Calculations on Lu₂Ni₂Al (Immm, No. 71) with r2SCAN + Boltzmann transport (remark: this method missed its lab check) yield a ρa(373 K), phonon-limited of 13.6 μΩ-cm, a ρph along the b axis at 373 K of 56.9 μΩ-cm, an electrical resistivity due to phonon scattering at 373 K, current along c of 29.1 μΩ-cm and an orientationally averaged phonon-limited resistivity at 373 K of 23.9 μΩ-cm.